Calculated properties

[r²SCAN] Li2EuSiSe4 (space group I-42m, tetragonal): cell volume per atom = 23 A^3/atom
[r²SCAN] MgPt3O6 (space group Cmmm): cell volume per atom = 11 A^3/atom
[r2SCAN+U] ScV15O24 (space group P1, triclinic): cell volume per atom = 10 A^3/atom
[r²SCAN] Er2ZnGe3 (space group Fmmm): cell volume per atom = 20 A^3/atom